Computed values

HSE06-D3(BJ)//r2SCAN+rVV10 predicts that the etch step SOCl2(g) → Cl (on 1 Hf) + SOCl (on 1 Hf and 1 O), with the surface's O-Hf formed, and Hf-O parted (SOCl2 breaking its S-Cl bond) on clean amorphous HfO2 surface (lateral cell area of 1.19 nm²) (remark: not checked against measurements; one patch of a glass that a learned potential made) has a pre-reaction adsorption energy, negative for a bound state of -1.46 eV and a reaction energy ΔE_r from the isolated reactants to the product of -3.03 eV.